First-principles data

a-InGaZnO4 (cooling rate 3 K/ps), O atom (neighbours Ga at 1.84 Å (which has 4 O), Ga at 1.87 Å (4 O), Zn at 1.97 Å (4 O)), defect-free, quenched sample 4 by HSE06 ΔSCF on r²SCAN geometries (remark: not checked against measurements; a learned potential made the glass) -> O 1s chemical shift in binding energy, referenced to the average of all O sites in the defect-free film 0.59 eV
amorphous SiO2 with a surface OH density of 4.1 nm⁻², O atom (in a molecule with no bond to the surface; bonded to C; one of 2 alike) of intact adsorbed CoCp(CO)2, coverage 0.69 per nm² by PBEsol ΔSCF on r²SCAN+rVV10 geometries (remark: not checked against measurements; one small patch, and a learned potential made the glass; the surface is metastable, as it has a lower form) -> core-level O 1s binding-energy shift (relative to O bonded to C in gaseous CoCp(CO)2) -0.32 eV